Computed values

Within DFT (PBEsol), BaMg₂S₃ (Immm) is found to have a directional harmonic mean hole mass ⟨1/mh*⟩⁻¹ of 0.487 m_0.
Within DFT (PBEsol), ordered CaCd₀.₅Zn₀.₅O₂ (I4̄2m) is found to have a directional harmonic mean hole mass ⟨1/mh*⟩⁻¹ of 2.424 m_0.
Within DFT (PBEsol), Sn₂PbSiO₈ (Cmmm) (remark: doubtful: the gap is so narrow that the bands may be inverted) is found to have a directional harmonic mean hole mass ⟨1/mh*⟩⁻¹ of 1.630 m_0.
Within rVV10, LuFClI (R3m) (remark: doubtful) is found to have a directional harmonic mean hole mass ⟨1/mh*⟩⁻¹ of 0.598 m_0.
Within DFT (PBEsol), KLaSSe (R3m) is found to have a directional harmonic mean hole mass ⟨1/mh*⟩⁻¹ of 0.712 m_0, a shear modulus (VRH average) of 22.13 GPa, an aggregate Young's modulus Y (VRH) of 55.43 GPa, a C11 of 77.40 GPa and a C12 of 23.77 GPa.
InPbCrF6 (P3) was studied in TM, where its directional harmonic mean hole mass ⟨1/mh*⟩⁻¹ equals 2.592 m_0 and its highest spin moment of any atom equals 2.807 μB.
Within TASK, CsPN2 (Fd-3m) (remark: doubtful) is found to have a directional harmonic mean hole mass ⟨1/mh*⟩⁻¹ of 0.721 m_0.
Within MS1, BaAg₂SiS₄ (I4̄2m) is found to have a directional harmonic mean hole mass ⟨1/mh*⟩⁻¹ of 0.557 m_0.
AlBPSb (P3m1) was studied in DFT (PBEsol), where its directional harmonic mean hole mass ⟨1/mh*⟩⁻¹ equals 0.276 m_0, its shear modulus (VRH average) equals 58.70 GPa, its aggregate Young's modulus Y (VRH) equals 144.9 GPa, its C11 equals 181.5 GPa and its C12 equals 48.94 GPa.
Ca₄AsBiO (I4mm) was studied in DFT (PBEsol), where its directional harmonic mean hole mass ⟨1/mh*⟩⁻¹ equals 0.256 m_0, its shear modulus (VRH average) equals 35.63 GPa, its aggregate Young's modulus Y (VRH) equals 86.63 GPa, its C11 equals 108.5 GPa and its C12 equals 29.09 GPa.
K₂Cd₂SSe₂ (C2/m) was studied in mBEEF (remark: doubtful), where its directional harmonic mean hole mass ⟨1/mh*⟩⁻¹ equals 0.845 m_0.
Within SCAN+rVV10, Mg2Sb2O7 (C2/m) is found to have a directional harmonic mean hole mass ⟨1/mh*⟩⁻¹ of 4.195 m_0.
Rb₂PdO₂ (Immm) was studied in DFT-LDA, where its directional harmonic mean hole mass ⟨1/mh*⟩⁻¹ equals 1.504 m_0, its shear modulus (VRH average) equals 31.64 GPa, its aggregate Young's modulus Y (VRH) equals 82.49 GPa, its Poisson's ratio from the Hill-averaged bulk and shear moduli equals 0.304 and its longitudinal wave speed cL in a polycrystal equals 4.273 km s⁻¹.
FrLuO₂ (P6₃/mmc) was studied in DFT-LDA, where its directional harmonic mean hole mass ⟨1/mh*⟩⁻¹ equals 0.778 m_0.
InSiTe2S (C2) was studied in r²SCAN+D3(BJ), where its directional harmonic mean hole mass ⟨1/mh*⟩⁻¹ equals 0.543 m_0, its highest Gamma-point phonon wavenumber of the calculated cell equals 529.7 cm⁻¹ and its ΔE_mix vs. P3̄1m InSiTe₃ and P3̄1m InSiS₃ equals 14.64 meV atom⁻¹.
Within HSE06+D3(BJ), Hg₃GeO₄ (P1) (remark: doubtful) is found to have a directional harmonic mean hole mass ⟨1/mh*⟩⁻¹ of 1.014 m_0.
Within TASK, ordered In₀.₅Ga₀.₅S (C2/c) (remark: doubtful) is found to have a directional harmonic mean hole mass ⟨1/mh*⟩⁻¹ of 0.548 m_0.
Ba₂La₂O₂Se₂S (C2/m) was studied in r²SCAN+D3(BJ)-ATM (remark: doubtful), where its directional harmonic mean hole mass ⟨1/mh*⟩⁻¹ equals 1.432 m_0.
Within DFT (PBEsol), AlGaSe₅ (I4̄) (remark: doubtful) is found to have a directional harmonic mean hole mass ⟨1/mh*⟩⁻¹ of 0.556 m_0.
Ga₂B₂P₃Sb (R3m) was studied in DFT (PBEsol), where its directional harmonic mean hole mass ⟨1/mh*⟩⁻¹ equals 0.236 m_0, its shear modulus (VRH average) equals 68.48 GPa, its aggregate Young's modulus Y (VRH) equals 167.3 GPa, its C11 equals 193.7 GPa and its C12 equals 51.73 GPa.
ordered Hg₀.₂₅Cd₀.₇₅S₀.₅Se₀.₅ (Pmm2) was studied in mBJ, where its directional harmonic mean hole mass ⟨1/mh*⟩⁻¹ equals 0.421 m_0.
Cs2SrZnBr6 (Fm-3m) was studied in DFT (PBEsol) (remark: doubtful), where its directional harmonic mean hole mass ⟨1/mh*⟩⁻¹ equals 1.259 m_0.
Within DFT-LDA, NaIrSe₂ (R3̄m) is found to have a directional harmonic mean hole mass ⟨1/mh*⟩⁻¹ of 0.911 m_0.
Within r2SCAN meta-GGA, ordered In₀.₄Ga₀.₆As (Imm2) is found to have a directional harmonic mean hole mass ⟨1/mh*⟩⁻¹ of 0.078 m_0.